Calculated properties

r²SCAN predicts that Ag$_2$O$_4$Te (C2/m, monoclinic) has an interband ε2 (3 eV) of 2.5 and an interband ε2 (5 eV) of 3.0.
r²SCAN gives GaNbTa$_6$ (Pm$\bar{3}$, cubic) an interband ε2 (3 eV) of 16 and an interband ε2 (5 eV) of 11.
r2SCAN+rVV10 predicts that BaIn$_2$Sb (P4mm, tetragonal) has an interband ε2 (0.5 eV) of 0.00, an interband ε2 (0.75 eV) of 0.46, an interband ε2 (1 eV) of 8.5, an interband ε2 (1.25 eV) of 18, an interband ε2 (1.5 eV) of 18 and an interband ε2 (2 eV) of 16.
r²SCAN gives Y2AgZn2 (C2/m) an interband ε2 (3 eV) of 6.7 and an interband ε2 (5 eV) of 5.1.
r²SCAN predicts that BaCuIn$_4$ (Pmma, orthorhombic) has an interband ε2 (3 eV) of 12 and an interband ε2 (5 eV) of 3.5.
r2SCAN+rVV10 predicts that Ba$_2$MgSb$_4$Zn (I$\bar{4}$m2, tetragonal) has an interband ε2 (0.5 eV) of 8.0, an interband ε2 (0.75 eV) of 8.2, an interband ε2 (1 eV) of 5.9, an interband ε2 (1.25 eV) of 3.5, an interband ε2 (1.5 eV) of 2.8 and an interband ε2 (2 eV) of 3.8.
r²SCAN predicts that LaYAu2Ga2 (P-3m1) has an interband ε2 (3 eV) of 7.8 and an interband ε2 (5 eV) of 9.3.
r²SCAN predicts that Nb$_3$Rh$_4$Zn (Pmma, orthorhombic) has an interband ε2 (0.5 eV) of 120, an interband ε2 (0.75 eV) of 83, an interband ε2 (1 eV) of 60, an interband ε2 (1.25 eV) of 49, an interband ε2 (1.5 eV) of 35 and an interband ε2 (2 eV) of 31.
r²SCAN predicts that Cu$_4$LaY$_5$ (P4/mmm, tetragonal) has an interband ε2 (0.5 eV) of 73, an interband ε2 (0.75 eV) of 57, an interband ε2 (1 eV) of 35, an interband ε2 (1.25 eV) of 22, an interband ε2 (1.5 eV) of 16 and an interband ε2 (2 eV) of 11.
r²SCAN gives Al$_4$Co$_2$GaZr (I4/mmm, tetragonal) an interband ε2 (0.5 eV) of 37, an interband ε2 (0.75 eV) of 28, an interband ε2 (1 eV) of 27, an interband ε2 (1.25 eV) of 27, an interband ε2 (1.5 eV) of 21 and an interband ε2 (2 eV) of 18.
r²SCAN gives Cu$_2$Sb$_2$Sr (P4/nmm, tetragonal) an interband ε2 (0.5 eV) of 30, an interband ε2 (0.75 eV) of 18, an interband ε2 (1 eV) of 12, an interband ε2 (1.25 eV) of 5.6, an interband ε2 (1.5 eV) of 3.8 and an interband ε2 (2 eV) of 5.7.
r²SCAN predicts that Zr3SnP (Cmcm) has an interband ε2 (0.5 eV) of 40, an interband ε2 (0.75 eV) of 39, an interband ε2 (1 eV) of 33, an interband ε2 (1.25 eV) of 25, an interband ε2 (1.5 eV) of 22 and an interband ε2 (2 eV) of 18.
r²SCAN predicts that SrCaPd4Sn2 (P-6m2) has an interband ε2 (0.5 eV) of 28, an interband ε2 (0.75 eV) of 10, an interband ε2 (1 eV) of 7.3, an interband ε2 (1.25 eV) of 5.3, an interband ε2 (1.5 eV) of 3.8 and an interband ε2 (2 eV) of 4.9.
r²SCAN predicts that MoPt2Ag (P4/mmm) has an interband ε2 (3 eV) of 18 and an interband ε2 (5 eV) of 8.3.
r²SCAN predicts that AgNiZn$_4$ (C2/m, monoclinic) has an interband ε2 (0.5 eV) of 44, an interband ε2 (0.75 eV) of 39, an interband ε2 (1 eV) of 31, an interband ε2 (1.25 eV) of 23, an interband ε2 (1.5 eV) of 16 and an interband ε2 (2 eV) of 17.
r²SCAN predicts that Ca$_3$Ga$_3$Ni (C2/m, monoclinic) has an interband ε2 (3 eV) of 6.4 and an interband ε2 (5 eV) of 5.0.
r²SCAN gives In$_3$IrSn (C2/m, monoclinic) an interband ε2 (3 eV) of 16 and an interband ε2 (5 eV) of 6.1.
r²SCAN predicts that Ag$_2$RhSc$_3$ (Cmmm, orthorhombic) has an interband ε2 (3 eV) of 8.9 and an interband ε2 (5 eV) of 8.0.
r²SCAN gives Li3Ag2Ge3 (Pn-3m) an interband ε2 (0.5 eV) of 73, an interband ε2 (0.75 eV) of 50, an interband ε2 (1 eV) of 50, an interband ε2 (1.25 eV) of 50, an interband ε2 (1.5 eV) of 47 and an interband ε2 (2 eV) of 20.
r²SCAN predicts that Ti8Ga2C3N3 (P-3m1) has an interband ε2 (3 eV) of 13 and an interband ε2 (5 eV) of 11.
r2SCAN+rVV10 predicts that AuCsORb$_2$ (P4/mmm, tetragonal) has an interband ε2 (0.5 eV) of 1.5, an interband ε2 (0.75 eV) of 1.2, an interband ε2 (1 eV) of 0.97, an interband ε2 (1.25 eV) of 0.76, an interband ε2 (1.5 eV) of 0.53 and an interband ε2 (2 eV) of 0.42.
r²SCAN gives Cu2MgSnSe4 (P-42m) an interband ε2 (3 eV) of 3.1 and an interband ε2 (5 eV) of 6.6.
r²SCAN gives AgCu$_8$ (I4/mmm, tetragonal) an interband ε2 (0.5 eV) of 23, an interband ε2 (0.75 eV) of 4.9, an interband ε2 (1 eV) of 1.9, an interband ε2 (1.25 eV) of 0.90, an interband ε2 (1.5 eV) of 0.66 and an interband ε2 (2 eV) of 7.1.
r²SCAN predicts that BrLa$_3$N$_2$ (P6$_3$/mmc, hexagonal) has an interband ε2 (3 eV) of 2.0 and an interband ε2 (5 eV) of 6.4.
r²SCAN gives B$_4$IrSc (Pbam, orthorhombic) an interband ε2 (3 eV) of 14 and an interband ε2 (5 eV) of 8.9.
r²SCAN predicts that TiRh4Zn3 (I4/mmm) has an interband ε2 (0.5 eV) of 30, an interband ε2 (0.75 eV) of 37, an interband ε2 (1 eV) of 33, an interband ε2 (1.25 eV) of 29, an interband ε2 (1.5 eV) of 26 and an interband ε2 (2 eV) of 24.
r2SCAN+rVV10 predicts that KPt$_2$Sb$_2$Th (P$\bar{3}$m1, trigonal) has an interband ε2 (3 eV) of 7.3 and an interband ε2 (5 eV) of 8.1.
r²SCAN predicts that Al$_3$Ir$_2$Y$_2$ (C2/m, monoclinic) has an interband ε2 (3 eV) of 12 and an interband ε2 (5 eV) of 7.5.
r²SCAN predicts that Ni$_3$PdSi$_4$ (P2$_1$/m, monoclinic) has an interband ε2 (0.5 eV) of 31, an interband ε2 (0.75 eV) of 19, an interband ε2 (1 eV) of 14, an interband ε2 (1.25 eV) of 13, an interband ε2 (1.5 eV) of 15 and an interband ε2 (2 eV) of 19.
r²SCAN gives Au$_2$CuGa$_2$ (Cmc2$_1$, orthorhombic) an interband ε2 (3 eV) of 13 and an interband ε2 (5 eV) of 4.9.
r²SCAN gives O$_2$Sc$_2$Te (P6$_3$/mmc, hexagonal) an interband ε2 (3 eV) of 6.0 and an interband ε2 (5 eV) of 8.3.
r²SCAN predicts that GeIrLaO (P4/nmm, tetragonal) has an interband ε2 (0.5 eV) of 0.07, an interband ε2 (0.75 eV) of 0.19, an interband ε2 (1 eV) of 4.5, an interband ε2 (1.25 eV) of 6.2, an interband ε2 (1.5 eV) of 6.5 and an interband ε2 (2 eV) of 19.